Simulation summary

| Formula | Space group | System | Theory | Remark | Result |
|---|---|---|---|---|---|
| SbSiV | #129 | (100) facet, 3.5 Å film | PBEsol | - | surface energy 1.64 J/m2 |
| Al₃Ca₂Rh | #194 | - | PBEsol | - | elastic constant C33 170.9 GPa; elastic constant C44 55.30 GPa; Poisson's ratio (Hill average) 0.232; longitudinal speed of sound in a polycrystal 6.163 km/s; transverse speed of sound in a polycrystal 3.639 km/s; elastic Debye temperature 447.4 K |
| Hf3PdNi2Al3 | P-62m | (10-10) surface, 12.0 Å film | PBEsol | - | surface energy 2.39 J/m2 |
| CsZnInCl6 | P312 | (11-20) surface, 12.9 Å film | HSEsol | - | electron affinity 3.43 eV |
| Na2Li2ZrS4 | C2/m | - | r2SCAN | - | calculated band gap 1.66 eV |
| Ge₅Si₇ | #115 | Al-on-Si substitution (Al(Si)) (site 1 of 4), 1 in 28 | PET-OMat-S (machine-learned potential) | - | substitution energy 0.29 eV |
| Sn4S6SeTe | P3m1 | Sb substituting for Sn (site 4 of 4), 1 in 16 | r2SCAN+D3(BJ) | - | density of states within about 0.4 eV of the Fermi level 0.143 states/eV per atom |
| Pd₃PtTe₈ | #12 | P-on-Te substitution (P(Te)) (site 2 of 3), 1 in 24 | PBEsol+DMFT | - | largest lasting moment of a d shell in the paramagnet 0.037 μB; largest instantaneous moment of a d shell 0.826 μB |
| Mg2Pt5Sb | Pbam | neutral Mg vacancy, 32-atom cell, from the pure elements | MACE-MPA-0 (machine-learned potential) | - | formation energy 2.48 eV |
| Ni9Sn2Sb | P4/mmm | - | r2SCAN+rVV10 | - | density of states within about 0.4 eV of the Fermi level 0.602 states/eV per atom |
| PdAg8 | I4/mmm | (100) surface, 8.6 Å film | PET-MAD-S 1.6 (machine-learned potential) | - | surface energy 1.14 J/m2 |
| Cu₂LaSi₂Y | #164 | (112̄0) facet, 8.3 Å film | PBEsol | doubtful: the cells may differ in a second way, such as a distortion that only some of them made, so their differences needn't come from the stated change | work function 3.61 eV |
| As₆Ga₈PSb | #8 | - | HSE06 | - | calculated widest gap near the Fermi level 0.961 eV; calculated gap between filled and empty levels 0.961 eV |
| NbO₈VY₂ | #119 | - | HSE06 | - | density 4.485 g/cm³; mean distance to the nearest neighbour 1.854 Å; lattice constant a 7.178 Å; lattice constant c 6.461 Å; mean distance from V to its 4 nearest neighbours 1.702 Å; mean distance from Nb to its 4 nearest neighbours 1.829 Å |
| InLu₂Ni₂ | #127 | (100) facet, 10.8 Å film | HISS+SOC | doubtful: it includes the strain energy of another functional's geometry | surface energy 1.45 J/m2 |
| PdSe₂Sn | #166 | - | PBEsol | - | volume 20.8 Å³/atom |